tetragonal Co₂HfGa (P4/mmm, #123) by RPA@PBEsol (remark: doubtful: it includes the strain energy of another functional's geometry) → mixing energy relative to CoGa and CoHf in the Pm3̄m structure -66.78 meV atom⁻¹